DFT results

Within rev-vdW-DF2, the band of the rock of NH2 bonded to Si (4 modes per cell) at the reacting site after the step Mo(CO)6 → Mo(CO)5* + CO on β-Si3N4(0001) (NH2: 6.0 nm⁻², NH: 6.0 nm⁻²) (1.5 nm² surface cell) (remark: not checked against measurements; the product may have lower forms) is found to have a surface-normal component of the infrared intensity per cell of 36 km/mol.

The band of the O-H stretch of weakly hydrogen-bonded OH bonded to Si (the higher in wavenumber of 2 such; one mode per cell) at the reacting site before the step O-H* + Ir(MeCp)(chd) → O-Ir(chd)* + MeCpH (chd = 1,3-cyclohexadiene) on alpha-cristobalite SiO2 (101) surface carrying 4.9 × 10¹⁴ single silanols/cm² (1.6 nm² surface cell) was studied in PBEsol (remark: not checked against measurements; rough, from few k-points), where its per-cell infrared absorption intensity summed over x and y in the surface plane equals 400 km/mol.

Within PBEsol, the band of the bend of GeH bonded to three Si (2 modes per cell) at the reacting site before the step Cl* + H* → HCl(g) (at two neighbouring top atoms (Ge-Cl and Ge-H)) on otherwise H-covered Si(111) (1.2 nm² cell) (remark: not checked against measurements; rough, from few k-points) is found to have a per-cell infrared absorption intensity summed over x and y in the surface plane of 600 km/mol.